Computed values

| compound | space group | functional | density [g/cm³] | energy above competing phases [meV/atom] | cohesive energy [eV/atom] |
|---|---|---|---|---|---|
| AcNbO4 | P2/c | r²SCAN+rVV10 | 7.28 | 17 | 7.12 |